Simulation summary

SnHgS2 [R3m]; r²SCAN; formation energy: -0.24 eV per atom
AlIn₂As₃ [P6₃22, #182]; r²SCAN; calculated band gap: 0.00 eV
V₄C₂AsSe [P-6m2, #187]; AM05; calculated band gap: 0.00 eV
Sn₂Ge₃C [P3m1, #156], +1.2% biaxial strain in the (10-10) plane; r²SCAN; lattice constant c: 10.01 Å; density: 5.666 g/cm³; mean distance to the nearest neighbour: 2.307 Å; shortest distance from Ge to its first shell of neighbours: 2.008 Å; longest distance from Ge to its first shell of neighbours: 2.563 Å; strain normal to the (10-10) plane: -0.737 %
Sr₂Au [Fm-3m, #225]; MS2 (remark: doubtful: it includes the strain energy of another functional's geometry); formation energy: -0.42 eV per atom
CdAlAsS [R3m]; DFT-LDA; calculated smallest direct gap: 1.190 eV
GaAl3BP5 [R3m], +2% biaxial strain in the (0001) plane; r²SCAN+rVV10; energy relative to the unstrained cell: 9.340 meV/atom; mean in-plane stress, positive in tension: 3.897 GPa
ZnYPd2 [P4/mmm]; PET-OMat-S (machine-learned potential); formation energy: -0.70 eV per atom
Pt3Cu2 [R-3m], at 8 GPa; MACE-MPA-0 (machine-learned potential) (remark: without LO-TO splitting); highest zone-center phonon: 248 cm⁻¹
Sc4Al3N7 [R-3m]; r²SCAN+rVV10 (remark: doubtful: it includes the strain energy of another functional's geometry); formation energy: -1.85 eV per atom
TaRh₂B₄ [Immm, #71], -1.5% uniaxial strain along [001]; r²SCAN+D3(BJ)+SOC; density of states within about 0.2 eV of the Fermi level: 0.206 states/eV per atom; energy relative to the unstrained cell: 3.319 meV/atom; uniaxial stress, positive in tension: -7.597 GPa
Mg₂Pt₆B [Fm-3m, #225]; HSE; formation energy: -0.80 eV per atom
CaPdCu₄ [F-43m, #216]; r²SCAN (remark: without LO-TO splitting); highest zone-center phonon: 287 cm⁻¹
BeZn2S2Te [Imm2]; BEEF-vdW; calculated band gap: 1.31 eV
ReIr₃ [P6₃/mmc, #194]; r²SCAN; density: 22.23 g/cm³; mean distance to the nearest neighbour: 2.694 Å; lattice constant a: 5.490 Å; lattice constant c: 4.366 Å; mean distance from the Re site to its 12 nearest neighbours: 2.720 Å
Ta₃Ga [Pm-3n, #223]; PET-OMAD-S (machine-learned potential); lowest optical phonon at the zone centre (negative if imaginary): 79.38 cm⁻¹
YAg2Zn2 [I4/mmm], +1.2% biaxial strain in the (110) plane; r²SCAN; calculated band gap: 0.00 eV
In3Ga3N2P2As2 [P1]; r²SCAN+SOC (remark: doubtful: it includes the strain energy of another functional's geometry); energy of mixing from Ga3NPAs and In3NPAs in the Cm structure: 63.21 meV/atom
Li3TaTe4 [P-43m]; rMGGAC; hole mass (harmonic mean over directions): 1.274 m_e
Cs₃Ag₃As₂ [R-3m, #166]; DFT-LDA; hole mass (harmonic mean over directions): 0.912 m_e
ordered Zr₀.₅Ti₀.₅Se₂ [P2/m, #10], +1.5% biaxial strain in the (100) plane; optB88-vdW (remark: doubtful: the average over energy may be far from the value at the Fermi level itself, and can even change the other way); density of states within about 0.2 eV of the Fermi level: 0.218 states/eV per atom
HfTiN₂O [I4mm, #107]; GGA-PBEsol; elastic constant C33: 265.2 GPa; elastic constant C44: 22.38 GPa; Poisson's ratio (Hill average): 0.381; longitudinal speed of sound in a polycrystal: 6.238 km/s; transverse speed of sound in a polycrystal: 2.732 km/s; elastic Debye temperature: 368.2 K
Fe2Ni2Al [R-3m]; PET-OMat-S (machine-learned potential) (remark: without LO-TO splitting); highest zone-center phonon: 334 cm⁻¹
K2SeI4 [I4/mmm], +2.25% shear strain between [001] and [110]; GGA-PBEsol; calculated band gap: 1.36 eV
WSi [P2₁3, #198]; GGA-PBEsol; electron-phonon coupling constant λ: 0.913; electrons' mean free path at 300 K: 1.849 nm
V₃C₂N [Immm, #71]; HSE; volume: 8.6 Å³ per atom
In2AlP2As [Cm], at 1 GPa; GGA-PBEsol (remark: without LO-TO splitting); highest zone-center phonon: 411 cm⁻¹
Pb₂SnI₆ [C2/m, #12]; rVV10; volume: 42.6 Å³ per atom
LiAlGe [F-43m, #216]; GGA-PBEsol; density of states within about 0.2 eV of the Fermi level: 0.031 states/eV per atom; shear modulus (Hill average): 52.33 GPa; Young's modulus (Hill average): 121.7 GPa; elastic constant C11: 121.2 GPa; elastic constant C12: 29.51 GPa; elastic constant C44: 57.15 GPa
1T-VSe₂ [P-3m1, #164], -0.8% biaxial strain in the (0001) plane; MN15-L; magnetic moment: 0.36 μB per atom
GaAlAsSb [P3m1, #156]; PBEsol on HSE06 bands with spin–orbit coupling; hole mobility at 300 K (in the basal plane): 1824 cm²/(V s); hole mobility at 300 K (along c): 310.6 cm²/(V s); hole mobility at 300 K (in the strained plane, on average): 1824 cm²/(V s); hole mobility at 300 K (normal to the strained plane): 310.6 cm²/(V s)
RhCu₃Al₄ [P4/mmm, #123]; SOGGA; formation energy: -0.42 eV per atom